Formula, Space group, Theory, Remark, Highest Γ-point phonon frequency [1/cm]
Ba2Zn2PAsO, #8, SevenNet-0+D3(BJ) (machine-learned potential), without LO-TO splitting, 262
ZrTl2Ga, #139, PET-OMat-S (machine-learned potential), without LO-TO splitting, 153